When the (201) surface plane of AlAg$_6$Mg in No. 123 is calculated with r²SCAN, the E$_{ads}$ of H$_2$O (r2SCAN) is -0.71 eV, the E$_{ads}$ of NH$_3$ (r2SCAN) is -0.91 eV and the H$_2$O adsorption energy minus NH$_3$ adsorption energy with the r2SCAN meta-GGA functional is 0.207 eV.

We ran r2SCAN+rVV10 on NaGeNbO$_5$ in No. 14 and found that its net magnetic moment μ is 0.0 μB per atom.

We ran vdW-DF-cx on GeSb$_2$S$_4$ in No. 160 and found that its enthalpy of formation is -0.3 eV atom⁻¹.

We ran r²SCAN on the (010) surface plane of Sn$_2$Ca$_3$O$_7$ in No. 36 and found that its specific surface energy is 1.3 J/m^2.